Computed values

When the Zr-Ti-Fe compound ZrTiFe2 (P4/mmm) is calculated with r²SCAN-L (remark: doubtful: it includes the strain energy of another functional's geometry), the formation energy per atom is -0.21 eV atom⁻¹.